First-principles data

PBE+D3(BJ) gives AlIn2BAs4 (Cm) a computed E_gap of 0.0 eV.
HSE06@PBE predicts that ordered Sn0.5Ge0.5S0.5Se0.5 (P21/m) (under biaxial strain of -1% in the (001) plane) has a computed E_gap of 0.8 eV.
DFT-PBEsol gives Mo6WTa (Pm) a computed E_gap of 0.0 eV.
PBEsol+D3(BJ) predicts that ordered Cd0.8Hg0.2S (P3m1) (+0.8% axial strain in the [0001] direction) has a computed E_gap of 0.7 eV.
HSEsol predicts that BaB2SnO6 (R-3) has a computed E_gap of 5.6 eV.
PBE+D3(BJ) gives Bi2SbTe3 (P3m1) (under biaxial strain of -1% in the (0001) plane) (remark: doubtful: the k-points may have missed a band edge, or a crossing of bands) a computed E_gap of 0.2 eV.
DFT-PBE predicts that Ni3PtFe (I4mm) (under biaxial strain of +1% in the (001) plane) has a computed E_gap of 0.0 eV.
DFT (r2SCAN) gives GaSi2 (P-3m1) (in the unit cell of GaAl2) a computed E_gap of 0.0 eV.
r2SCAN+rVV10 gives Cu2SeBr2 (Pmmm) a computed E_gap of 0.0 eV.
PBE+D3 gives Al3PAs2 (P3m1) (+3% shear strain between [11-20] and [0001]) a computed E_gap of 1.3 eV.
HSE06@PBE gives GaB5N4P2 (Cm) a computed E_gap of 1.7 eV.
DFT-PBE predicts that 8H-SiC (-1% axial strain in the [1-100] direction) has a computed E_gap of 1.6 eV. In the lab, unstrained SiC (8H, P63mc) shows a band gap of 2.86 eV (indirect, exciton gap).